r2SCAN run on VNbC2 (space group P-6m2), (11-20) surface, 7.3 Å film finished: surface energy = 2.48 J/m^2